First-principles data

formula  method  remark  vertical distance of Cl above the outermost atomic plane, charge 0 [Å]  Bader charge on Cl (q = 0) [e]  total spin moment, charge state -1 [μ_B]  nearest-neighbour Cl–Te distance in charge state -1 [Å]  vertical distance of Cl above the outermost atomic plane, charge -1 [Å]  Bader charge on Cl (q = -1) [e]
an adatom of Cl on free-standing monolayer GaTe  DFT-HSE06  such sites, shapes and spins missed their lab check  2.72  -0.63  0.0  3.14  2.13  -0.75